{"compound": "RhIrLaO6", "space_group": "P312", "method": "optB88-vdW", "remark": "not the ground state; doubtful: it includes the strain energy of another functional's geometry", "E_mix (ref. LaIr2O6 and LaRh2O6, both P-31m) [meV per atom]": -23.11}
{"compound": "Rb2MgHF3", "system": "(100) film, about 10 Å thick ({100} on the underlying tetragonal axes), with K for the outermost Rb", "method": "HSEsol", "computed min. direct gap [eV]": 5.035}
{"compound": "SnIn2Br2I2", "space_group": "P-1", "system": "neutral Br interstitial (Br_i), 35-atom cell, from the pure elements", "method": "DFT (LDA)", "remark": "doubtful: it includes the strain energy of another functional's geometry", "ΔEf [eV]": -0.7}
{"compound": "La2Cu2O5", "space_group": "Pbam", "system": "Nb substituting for La, 1 in 8", "method": "DFT (r2SCAN)", "a [Å]": 5.568, "b-axis length [Å]": 10.70, "cell parameter along the c axis [Å]": 3.810, "change in cell volume per atom [%]": 2.020}
{"compound": "(11-20)-oriented CuSrP surface", "space_group": "P-6m2", "system": "14.1 Å film", "method": "DFT (r2SCAN)", "work function Φ [eV]": 2.9}
{"compound": "BiZrHfSb", "space_group": "P-3m1", "method": "PET-OMAD-S (machine-learned potential)", "C44 [GPa]": 85.25, "polycrystalline Poisson's ratio ν (Hill average)": 0.331, "aggregate compressional wave velocity VP [km s⁻¹]": 3.824, "vt (polycrystal) [km s⁻¹]": 1.922, "θD^el [K]": 220.2}
{"compound": "ScSeCl", "space_group": "Pmmn", "system": "ultrathin sheet, 3 layers", "method": "DFT (LDA)", "reciprocal of the direction-averaged inverse hole effective mass [m₀]": 0.326}
{"compound": "Al4GaIn3P8", "space_group": "P3m1", "system": "neutral Ga-on-In antisite defect (Ga_In) (site 1 of 3), 48-atom cell, from the pure elements", "method": "DFT (r2SCAN)", "ΔEf [eV]": -0.4}
{"compound": "AlIrF6", "space_group": "R-3", "system": "neutral vacant Ir site (Va_Ir), 32-atom cell, from the pure elements", "method": "hybrid DFT (HSE06)", "remark": "doubtful", "ΔEf [eV]": 5.5}
{"compound": "SnPd9Hf2", "space_group": "P4/mmm", "system": "neutral Pd-on-Hf antisite defect (Pd_Hf), 24-atom cell, from the pure elements", "method": "DFT (PBEsol)", "ΔEf [eV]": 3.7}
{"compound": "(11-20)-oriented ZnCd3STe3 surface", "space_group": "R3m", "system": "4.4 Å film", "method": "optPBE-vdW", "electron affinity [eV]": 3.7}
{"compound": "Ag5Se4", "space_group": "I4/m", "method": "vdW-DF-C09", "computed Eg [eV]": 0.0}
{"compound": "AlZnY", "space_group": "P-62m", "method": "mBEEF", "remark": "doubtful: it includes the strain energy of another functional's geometry", "E_form [eV/atom]": -0.5}
{"compound": "LaPd2Sb2", "space_group": "Cmme", "system": "Y substituting for La, 1 in 6", "method": "DFT (PBEsol)", "N(E) within ~0.4 eV of EF [states/eV per atom]": 0.398}
{"compound": "CsRb4Br5", "space_group": "Immm", "system": "(100) surface, 9.8 Å film", "method": "PET-MAD-S 1.6 (machine-learned potential)", "surface energy [J/m2]": 0.2}
{"compound": "Ba2ZnO3", "space_group": "C2/c", "method": "hybrid DFT (HSE06)", "computed largest Eg near the Fermi energy [eV]": 4.435, "computed HOMO-LUMO gap [eV]": 4.435}
{"compound": "high-pressure hexagonal lithium carbonate", "system": "neutral vacant C site (Va_C), 36-atom cell", "method": "hybrid DFT (HSE06)", "average nearest-neighbor outward relaxation at the defect site [Å]": -0.336, "largest host-atom relaxation distance [Å]": 1.255}
{"compound": "Al2CoFe", "space_group": "P4/mmm", "method": "PBEsol+DMFT", "maximum PM-phase persistent d-shell moment [Bohr magnetons]": 0.459, "max. instantaneous d moment [Bohr magnetons]": 1.661}
{"compound": "Sc4CoNi3", "space_group": "P4/mmm", "system": "(110) surface, 6.6 Å film", "method": "hybrid DFT (HSE06)", "N(E) within ~0.2 eV of EF [states/eV per atom]": 0.416, "spin polarization around the Fermi energy [%]": -0.25, "largest atomic spin magnetic moment [Bohr magnetons]": 1.628}
{"compound": "Mg2ZrPt3", "space_group": "P-3m1", "system": "In substituting for Mg (site 3 of 3), 1 in 12", "method": "vdW-DF2", "N(E) within ~0.4 eV of EF [states/eV per atom]": 0.492}
{"compound": "SrMgZn2Ge2", "space_group": "P-3m1", "system": "(11-20) surface, 8.6 Å film", "method": "DFT (r2SCAN)", "electron affinity [eV]": 3.2}
{"compound": "(100)-oriented In3Zr2Sc surface", "space_group": "Cmmm", "system": "4.4 Å film", "method": "MS0", "work function Φ [eV]": 3.8}
{"compound": "(001)-oriented UNa4O5 surface", "space_group": "I4/m", "system": "6.9 Å film", "method": "N12", "electron affinity [eV]": 2.2}
{"compound": "CuRh2Si", "space_group": "Fm-3m", "system": "Ru at the Rh position (Ru_Rh), 1 in 16", "method": "MACE-MPA-0 (machine-learned potential)", "substitution energy E_sub [eV]": 0.6}
{"compound": "Mg4SrGe3", "space_group": "P4/mmm", "system": "Ca at the Sr position (Ca_Sr), 1 in 4", "method": "DFT (r2SCAN)", "substitution energy E_sub [eV]": 0.4}
{"compound": "Sn3Ag2Au4", "space_group": "C2/m", "method": "DFT (PBEsol)", "average volume per atom [Å³/atom]": 20}
{"compound": "Y6Si2SbTe3", "space_group": "P-1", "system": "Ga at the Si position (Ga_Si), 1 in 6", "method": "DFT (PBEsol)", "substitution energy E_sub [eV]": 0.8}
{"compound": "(010)-oriented Zn5Pd6Hf surface", "space_group": "Cmmm", "system": "12.0 Å film", "method": "r2SCAN+SOC", "remark": "doubtful: it includes the strain energy of another functional's geometry", "surface energy [J/m2]": 1.5}
{"compound": "TiVW4N6", "space_group": "Pm", "system": "C substituting for N (site 4 of 6), 1 in 12", "method": "DFT (r2SCAN)", "substitution energy E_sub [eV]": 0.3}
{"compound": "WV3", "space_group": "Fm-3m", "system": "neutral vanadium-on-W antisite defect, 32-atom cell", "method": "DFT (PBEsol)", "remark": "doubtful: the average over energy may be far from the value at the Fermi level itself, and can even change the other way", "N(E) within ~0.4 eV of EF [states/eV per atom]": 1.364}
{"compound": "(100)-oriented layered antiperovskite Na4OI2 surface", "system": "9.3 Å film", "method": "hybrid DFT (HSE06)", "surface energy [J/m2]": 0.3}
{"compound": "InLiI4O12", "system": "ultrathin sheet", "method": "r2SCAN+D3(BJ)-ATM", "computed largest Eg near the Fermi energy [eV]": 3.775, "computed HOMO-LUMO gap [eV]": 3.775}